Compound & Space group & System & Theory & Remark & Result \\
\hline
VNO$_{2}$F$_{6}$ & Cmmm, no. 65 & at 3 GPa & r2SCAN+D3(BJ)-ATM & - & calculated energy band gap 3.55 eV \\
Ga2TeS2 & I41md & - & r2SCAN+D3(BJ) & doubtful: it includes the strain energy of another functional's geometry & alloy formation enthalpy from the I41md parent compounds Ga$_{2}$S$_{3}$ and Ga$_{2}$Te$_{3}$ -51.69 meV per atom \\
AgZn$_{2}$GaS$_{4}$ & I$\bar{4}$2m, no. 121 & - & PBEsol & - & second-order elastic constant C$_{33}$ 97.13 GPa; second-order elastic constant C$_{44}$ 38.63 GPa; Poisson's ratio (Voigt–Reuss–Hill average) 0.334; polycrystalline longitudinal elastic wave velocity v$_{l}$ 5.025 km s⁻¹; isotropic aggregate V$_{S}$ 2.507 km s⁻¹; Debye temperature Θ$_{D}$ from the average sound velocity 308.2 K \\
CaNi$_{4}$O$_{8}$ & R$\bar{3}$m, no. 166 & +1% biaxial strain in the (0001) plane & LDA & - & electronic DOS in a window of about ±0.4 eV centered on the Fermi energy 0.542 states/eV per atom; spin polarisation near the Fermi level 21.25 %; highest spin magnetic moment among all atomic sites 1.357 Bohr magnetons \\
InGa$_{3}$P$_{3}$Bi & R3m, no. 160 & - & GFN1-xTB (tight binding) & without LO-TO splitting & ω$_{max}$(Γ) 326 1/cm \\
SrRhGa & P4/nmm, no. 129 & -1.5% biaxial strain in the (001) plane & AM05 & - & electronic DOS in a window of about ±0.2 eV centered on the Fermi energy 0.358 states/eV per atom; elastic strain energy 4.085 meV per atom; mean in-plane stress (negative in compression) -1.752 GPa \\
Ba$_{2}$LaNbO$_{6}$ & R$\bar{3}$, no. 148 & - & PBEsol & - & ΔE$_{f}$ -3.10 eV/atom \\
Ca$_{2}$Rh$_{3}$Co & R$\bar{3}$m, no. 166 & - & PBEsol & without LO-TO splitting & ω$_{max}$(Γ) 271 1/cm \\
Cu$_{2}$CdI$_{4}$ & I$\bar{4}$2m, no. 121 & - & PET-MAD-S 1.6 (machine-learned potential) & - & VRH shear modulus G 9.71 GPa; E$_{Hill}$ 25.35 GPa; second-order elastic constant C$_{11}$ 30.02 GPa; second-order elastic constant C$_{12}$ 19.75 GPa; second-order elastic constant C$_{13}$ 17.14 GPa; second-order elastic constant C$_{33}$ 28.27 GPa \\
PtRh4Au4 & I4/mmm & - & r²SCAN & doubtful & electronic DOS in a window of about ±0.4 eV centered on the Fermi energy 1.027 states/eV per atom \\
NiCuAl$_{2}$ & P4/mmm, no. 123 & - & EAM (force field) & without LO-TO splitting & ω$_{max}$(Γ) 317 1/cm \\
Na$_{2}$In$_{2}$SiGe$_{3}$O$_{12}$ & P1, no. 1 & - & r²SCAN & - & calculated minimum vertical band gap 3.653 eV \\
HfTiZn$_{2}$ & P4/mmm, no. 123 & - & r²SCAN & doubtful: the cell and its end members may not have kept one structure & alloy formation enthalpy from the P4/mmm parent compounds TiZn and HfZn 52.57 meV per atom \\
CaScNi$_{2}$Al$_{4}$ & Amm2, no. 38 & - & PBEsol & - & bulk elastic modulus 89 GPa \\
W$_{2}$CoB$_{2}$ & Immm, no. 71 & - & PET-OMAD-S (machine-learned potential) & - & VRH shear modulus G 202.6 GPa; E$_{Hill}$ 502.2 GPa; Poisson's ratio (Voigt–Reuss–Hill average) 0.239; polycrystalline longitudinal elastic wave velocity v$_{l}$ 6.328 km s⁻¹; isotropic aggregate V$_{S}$ 3.705 km s⁻¹; Debye temperature Θ$_{D}$ from the average sound velocity 566.1 K \\
SnGeSe$_{4}$ & C2/m, no. 12 & +1.5% biaxial strain in the (100) plane, other dimensions held & r2SCAN+D3(BJ) & - & softest optical mode frequency at q = 0 (negative if unstable) 69.52 1/cm \\
CaMgS$_{2}$ & R$\bar{3}$m, no. 166 & - & r²SCAN & without LO-TO splitting & ω$_{max}$(Γ) 318 1/cm \\
HfRh$_{2}$Cu & P4/mmm, no. 123 & - & PBEsol & - & ΔE$_{f}$ -0.67 eV/atom \\
In$_{2}$GaAsSb$_{2}$ & P3m1, no. 156 & +0.75% biaxial strain in the (0001) plane & SevenNet-0+D3(BJ) (machine-learned potential) & - & softest optical mode frequency at q = 0 (negative if unstable) 21.18 1/cm \\
Ir$_{2}$Zn$_{3}$ & P$\bar{3}$m1, no. 164 & - & PET-OMat-S (machine-learned potential) & - & second-order elastic constant C$_{44}$ 26.73 GPa; Poisson's ratio (Voigt–Reuss–Hill average) 0.359; polycrystalline longitudinal elastic wave velocity v$_{l}$ 4.065 km s⁻¹; isotropic aggregate V$_{S}$ 1.905 km s⁻¹; Debye temperature Θ$_{D}$ from the average sound velocity 252.3 K \\
Cr$_{3}$N & P6$_{3}$22, no. 182 & -4.5% biaxial strain in the (0001) plane & r²SCAN & - & volume 9.5 Å3/atom \\
VBiO$_{5}$ & C2/c, no. 15 & - & r²SCAN & - & softest optical mode frequency at q = 0 (negative if unstable) 33.94 1/cm; average high-frequency dielectric constant 4.607; directionally averaged long-wavelength refractive index 2.146 \\
ScTaAg & P4/nmm, no. 129 & - & r²SCAN & - & volumetric mass density 9.559 g/cm^3; mean NN distance 2.853 Å; length of lattice vector a 3.527 Å; c-axis length 9.323 Å; mean bond length between the Sc site and its 14 nearest neighbours 3.149 Å \\
NbTiZnIn & P4mm, no. 99 & - & r²SCAN & - & ΔE$_{f}$ -0.17 eV/atom \\
stannite Cu$_{2}$HgGeS$_{4}$ & - & +1% biaxial strain in the (110) plane & GAM & - & elastic strain energy 1.191 meV per atom; mean in-plane stress (negative in compression) 1.016 GPa \\
InAl$_{3}$PSb$_{3}$ & R3m, no. 160 & - & SCAN & doubtful: it includes the strain energy of another functional's geometry & ΔE$_{f}$ -0.26 eV/atom \\
TaNb$_{2}$S$_{6}$H$_{3}$ & Cm, no. 8 & on the lattice of TaNb2Se6H3 & HSE06+D3(BJ) & without LO-TO splitting & ω$_{max}$(Γ) 1405 1/cm \\
FeCo4Pd & P3m1 & - & HSE06 & - & volume 12.8 Å3/atom \\
CIN & R3m & - & PET-MAD-S 1.6+D3(BJ) (machine-learned potential) & - & volume 25.3 Å3/atom \\
RbKAuBi & P2$_{1}$/m, no. 11 & - & PBEsol & - & volume 36.1 Å3/atom \\
Mg$_{3}$RhGa$_{2}$ & Immm, no. 71 & - & r²SCAN & - & length of lattice vector a 3.266 Å; lattice parameter b 4.369 Å; c-axis length 15.01 Å; volumetric mass density 4.888 g/cm^3; mean NN distance 2.646 Å \\
MgRh$_{2}$Al & Fm$\bar{3}$m, no. 225 & - & r²SCAN & - & second-order elastic constant C$_{44}$ 99.85 GPa; Poisson's ratio (Voigt–Reuss–Hill average) 0.259; polycrystalline longitudinal elastic wave velocity v$_{l}$ 6.302 km s⁻¹; isotropic aggregate V$_{S}$ 3.593 km s⁻¹; Debye temperature Θ$_{D}$ from the average sound velocity 496.0 K \\